Computed values

substrate-free Hf₀.₅Zr₀.₅O₂ film with a thickness of 8 cation layers, cut parallel to the (011) plane of the polar Pca21 crystal, c-axis polarization, alternating hafnium and zirconium planes, uptake of 1 OH⁻ per 37 Å² on the positive face and as many H⁺ on the negative face by r2SCAN on r2SCAN+rVV10 geometries (remark: not checked against measurements; rough, as the bare film leaves this phase) => adsorption energy ΔE_ads of H₂O on the bare slab, normalized per pair of surface charges added (negative if stabilizing) -1.056 eV
substrate-free ZrO₂ film with a thickness of 3 cation layers, cut parallel to the (001) plane of the polar Pca21 crystal, polar axis: c, supercell: 1×2, negative-to-positive face transfer: 1 O²⁻ per 53 Å² by r2SCAN+rVV10 (remark: not checked against measurements; it may have no barrier to the lower form; rough, as the bare film leaves this phase; only metastable) => energy of the modified slab minus that of the bare slab, per pair of charges added to the faces 2.973 eV
free-standing (100) slab of tetragonal (P42/nmc) HfO₂ with 8 cation layers, hkl in the 3.6 × 3.6 × 5.2 Å cell setting, 3 HCl/37 Å² adsorbed on each face by LDA on r2SCAN+rVV10 geometries (remark: not checked against measurements; rough, as the bare film leaves this phase) => adsorption energy per HCl relative to the bare film (negative if favorable) -1.650 eV